First-principles data

With the RPA on a second structure type (on r2SCAN's orbitals), we obtain for YPtBi (F-43m) a relative energy ΔE of the ZrBeSi structure type (RPA) of 268 meV/atom.